* polar Pca2₁ HfO₂ with cation-site Al and anion-site H fractions of 3.12% and 1.56% respectively, stress-free, one Hf₃₁AlO₆₃H SQS, most favourable unconstrained ferroelectric reversal path identified in a cell of 32 f.u.: r2SCAN+rVV10 volume per cation site (at the transition state) 33.01 Å³, computed band gap (at the transition state) 5.04 eV
* β-gallium sesquioxide, oxygen monovacancy paired with nitrogen at the oxygen position, first O site 3-coordinate by Ga, mean 1.91 Å, second O site 4-coordinate by Ga, mean 2.01 Å, spin-only moments 1 μB (charge 0) and 0 μB (charge -1), charge -1 in a higher-lying local minimum: r2SCAN + one-dimensional multiphonon theory with HSE06 coupling (remark: one charge is never the lowest (negative U); the host also self-traps holes; other routes probably dominate; such values missed their lab check badly, and real capture can be far faster) direct multiphonon capture cross-section at 300 K (hole capture at charge -1) 2.7e-17 cm²
* Ru at the Σ9 (221)[1-10] symmetric tilt grain boundary in fcc Ir, substituting for Ir 2.4 Å from the boundary plane, one solute atom per 0.89 nm²: r²SCAN (remark: this method missed its lab check) segregation energy from a substitutional site in bulk Ir (negative if bound) 0.14 eV
* gaseous InCp, name: (cyclopentadienyl)indium: G0W0@ωB97X-D3(BJ)//ωB97X-D3(BJ) (remark: not checked against measurements) binding energy of occupied level 8 (counted from the highest, with levels of like energy grouped) 22.2 eV, binding energy of occupied level 9 (counted from the highest, with levels of like energy grouped) 23.6 eV, binding energy of occupied level 10 (counted from the highest, with levels of like energy grouped) 23.6 eV, binding energy of occupied level 11 (counted from the highest, with levels of like energy grouped) 26.7 eV
* theta-aluminum(III) oxide, silicon at the aluminum position paired with magnesium at the aluminum position, charge -1, spin 1/2, on the Al site with 4 O at a mean 1.77 Å and the Al site with 6 O at a mean 1.93 Å, about C1 symmetry, nucleus: O with 1 Si at 1.77 Å and 3 Al at 1.96 to 2.03 Å, 1.77 Å from the atom with the most spin: HSE (remark: this charge is never the stable one) principal ¹⁷O hyperfine value (smallest in size) -106 MHz, principal ¹⁷O hyperfine value (middle in size) -107 MHz, principal ¹⁷O hyperfine value (largest in size) -136 MHz, core-polarization part of the isotropic ¹⁷O hyperfine coupling 5.91 MHz
* OH-terminated MgO(111) with a bridging OH density of 13.1 nm⁻², surface O atom (bonded to H and 3 Mg, and to Mg of the adsorbate; 0.1 Å above the adsorbate-free surface's top heavy atom; one of 2 alike) beside the adsorbed product of the step O-Mg(C5H5)* + O3 → O-Mg(C5H5O3)* (earlier: MgCp2 binds at O-H and loses Cp as CpH), surface coverage 1.09 nm⁻²: r2SCAN+rVV10 (remark: the product may have lower forms) bond length O-H 0.97 Å, shortest bond length O-Mg 2.09 Å, longest bond length O-Mg 2.16 Å, bond length O-Mg (to the adsorbate) 2.06 Å
* Al replacing Ga near the interface of an amorphous Al₂O₃ layer on amorphous InGa₃Zn₂O₈, 2.1 Å into the amorphous InGa3Zn2O8 from interface 1, at a site bonded to 4 O, Fermi level at the VBM of amorphous InGa3Zn2O8, against fcc Al and α-Ga: HSE (remark: one site in one model; a hybrid's energy for a metal is a doubtful reference; not checked against measurements) formation energy (charge 0) -2.69 eV
* rutile GeO2 (P42/mnm), Hg on Ge's site, charge 0, spin 1, about D2h symmetry, nucleus: O with 3 Ge at 1.87 to 1.91 Å, 4.45 Å from the atom with the most spin, mean of 8 alike: HSE principal ¹⁷O hyperfine value (smallest in size) 0.03 MHz, principal ¹⁷O hyperfine value (middle in size) 0.12 MHz, principal ¹⁷O hyperfine value (largest in size) -3.60 MHz, core-polarization part of the isotropic ¹⁷O hyperfine coupling 0.90 MHz
* pentatitanium trisilicide (P6₃/mcm, no. 193), hydrogen in an interstitial position, lowest-energy site, H coordinated by 6 Ti: r²SCAN (remark: rough, from a coarse k-mesh) relaxation volume -0.5 Å³
* wurtzite GaN co-doped with Be (8.33% of cation sites) and Hf (8.33% of cation sites), cell and ions relaxed to zero stress, single Ga₄₀Be₄Hf₄N₄₈ SQS cell: r2SCAN+rVV10 (remark: this method missed its lab check) optical permittivity perpendicular to c 5.55, optical permittivity along c 5.75
* wurtzite AlN (P63mc), Mg on Al's site next to Ti on Al's site, charge +1, spin 1/2, about Cs symmetry, nucleus: N with 4 Al at 1.89 to 1.90 Å, 2.9 Å from the atom with the most spin, mean of 2 alike: DD-PBE0 on HSE06 geometries isotropic ¹⁴N hyperfine coupling a 2.47 MHz, axial ¹⁴N hyperfine coupling b (A∥ = a + 2b) 3.26 MHz, quadrupole coupling eQVzz/h of ¹⁴N 0.39 MHz, net spin on the atom (in its Voronoi cell) 0.058 electrons
* Hf₂Si₂O₅N₂ glass, reaction Hf-N + H2 → Hf-H + H-N of one molecule with one Hf-N bond, at one bond of length 2.01 Å chosen for a low saddle-point energy, nearest neighbours 3 O and 2 N for the attacked Hf and 4 Hf for the leaving N (at 96°, 103° and 151° relative to the bond): transition-state theory on r2SCAN+rVV10 (remark: not checked against measurements; a learned potential made the glass; the search is unsure in glasses with a metal; the attacked bond doesn't fully break; no tunnelling or back reaction) log10 of the rate constant in s⁻¹ (once the molecule is beside the bond, 400 °C) 9.6, log10 of the rate per bond in s⁻¹ (in equilibrium with the gas at 1 bar, 400 °C) 2.5, log10 of the rate constant in s⁻¹ (once the molecule is beside the bond, 900 °C) 10.7, log10 of the rate per bond in s⁻¹ (in equilibrium with the gas at 1 bar, 900 °C) 4.2
* pristine (110) surface of rutile TiO₂, ordered monolayer of the phosphonic acid C7H9O3P (R-PO(OH)2 → RPO3H* + H*, R = benzyl, H* on a surface anion), 1-molecule cell, 2.61 molecules/nm²: rev-vdW-DF2 (remark: sensitive to the slab's thickness) mean number of bonds to the surface 2 per molecule, mean bond length from the molecule's O to the surface's Ti 2.04 Å
* zirconium boride (P6/mmm, no. 191), sodium in an interstitial position: r²SCAN Bader charge of Na 0.67 e, magnetic moment of Na 0 μB, relaxation volume 16.5 Å³, shortest Na-B distance 2.07 Å, shortest Na-Zr distance 2.15 Å
* bare Cu2O(111), C atom (in C3H7Cl2Si; bonded to 3 H and C) of reacted Si(nPr)Cl3 (split into C3H7Cl2Si (on Cu and O) and Cl (on Cu)), coverage 0.81 per nm²: HSE06 ΔSCF on r2SCAN+rVV10 geometries (remark: not checked against measurements; another termination may be more stable; the surface is metastable, as it has a lower form; includes a rearrangement of the slab; other products may be lower) core-level C 1s binding-energy shift (relative to C bonded to 3 H and C in gaseous Si(nPr)Cl3) -1.00 eV
* α-cristobalite SiO₂(101) slab bearing 4.9 single silanols (≡Si-OH) per square nanometer of surface, band of the Si-O stretch of OH bonded to Si (mixed with the bend of OH bonded to Si; motion of the slab's own bonds; the lower in wavenumber of 2 such; 2 modes per cell) at the reacting site before the step O-SiMe3* + SiH2(NEt2)2 → O-SiH2(NEt2)* + SiMe3(NEt2) (earlier: SiMe3(NMe2) binds at O-H and loses NMe2 as HNMe2), cell area 1.6 nm²: r2SCAN+rVV10 (remark: not checked against measurements) infrared intensity (per cell, field normal to the surface) 200 km/mol